Simulation summary

Q: What does PBEsol give for tetragonal Sr<sub>3</sub>ScPt<sub>4</sub> in P4/mmm?
A: The theoretical band gap is 0.00 eV.

Q: What does HSE06 give for tetragonal Mo<sub>2</sub>CrNiN in P4/mmm?
A: The theoretical band gap is 0.00 eV.

Task: estimate the LDA result for orthorhombic SrSn<sub>2</sub>Se<sub>3</sub> in Immm.
Answer: theoretical band gap 0.42 eV

Task: estimate the HSE06 result for tetragonal Fe<sub>2</sub>CuAlC in P4/mmm.
Answer: theoretical band gap 0.00 eV

Task: estimate the LDA result for orthorhombic CaAgSb in Pnma ((001) plane strained biaxially by +1.5%).
Answer: theoretical band gap 0.00 eV

Q: What does r²SCAN give for orthorhombic BaMgInGa<sub>2</sub> in F222?
A: The theoretical band gap is 0.00 eV.

Task: estimate the HSE06 result for In2GaBNP3 in P1 (+1% biaxial strain in the (010) plane).
Answer: theoretical band gap 0.78 eV

Task: estimate the HSEsol result for hexagonal SrNiSe<sub>3</sub> in P6<sub>3</sub>mc.
Answer: theoretical band gap 0.00 eV

Q: What does HSE06 give for MgPbSSe in R3m?
A: The theoretical band gap is 1.28 eV.

Task: estimate the MN15 result for orthorhombic BSe in Fmm2.
Answer: theoretical band gap 4.27 eV

Q: What does TASK give for CFN in I4mm (at 4 GPa)?
A: The theoretical band gap is 7.94 eV.

Task: estimate the MVS result for Ge2BiO3 in C2/m.
Answer: theoretical band gap 0.00 eV

Q: What does WC give for cubic Co<sub>2</sub>FeAl in Fm-3m ((110) plane strained biaxially by +2.4%)?
A: The theoretical band gap is 0.00 eV.

Task: estimate the PBEsol result for monoclinic Zr<sub>2</sub>Nb<sub>4</sub>Mo<sub>2</sub>Si<sub>3</sub>Ge in C2.
Answer: theoretical band gap 0.00 eV

Q: What does HLE16 give for tetragonal AgAuZnSiS<sub>4</sub> in I-4?
A: The theoretical band gap is 2.09 eV.

Q: What does WC give for cubic Au<sub>7</sub>Co in Fm-3m (in the unit cell of Ir<sub>7</sub>Co)?
A: The theoretical band gap is 0.00 eV.